When an ordered monolayer of the carboxylic acid C7H6O2 (R-COOH → RCOO* + ½ H2, R = phenyl) on (110) face of bare tungsten (packing density 4.72 molecules/nm², 2 per supercell) is calculated with rev-vdW-DF2 (remark: this kind of calculation missed its lab check; such tilts were far too large), the tail tilt ⟨θ⟩ from the surface normal is 12 deg.
We ran transition-state theory on r²SCAN+rVV10 on the reaction HfCp(NMe2)3 → C11H22HfN3* + H* (by C-H scission; HfCp(NMe2)3 = (cyclopentadienyl)tris(dimethylamido)hafnium) at a full inhibitor layer of 1,2,4-triazole (bound by triazole → C2H3N3*; 3.8 per nm²), less one molecule per cell, on bare ruthenium(0001) (1.57 nm² supercell, gas pressure 10 Pa) (remark: not checked against measurements; assumes that the H is carried off; with estimated vibrations) and found that its log10 of the net turnover frequency in s⁻¹ at 150 °C, neglecting competing reactions is 0.1, its log10 of the net turnover frequency in s⁻¹ at 250 °C, neglecting competing reactions is -1.1 and its log10 of the net turnover frequency in s⁻¹ at 350 °C, neglecting competing reactions is -2.0.